TiV<sub>3</sub>O<sub>8</sub> (space group #65), Cl<sub>O</sub> (site 1 of 3), 1 in 16 / LDA / density of electronic states g(E) within roughly 0.4 eV on either side of the Fermi level 0.518 states/eV per atom / electron spin polarization in an energy window around E<sub>F</sub> 58.92 % / net magnetic moment of the simulation cell (spin only) 6.316 μB / largest atomic spin magnetic moment 0.867 μB